We ran PET-OMat-S (machine-learned potential) on Se substituting for N in ZnGaNO (space group Pca21) (1 in 8) and found that its substitution energy is 1.62 eV.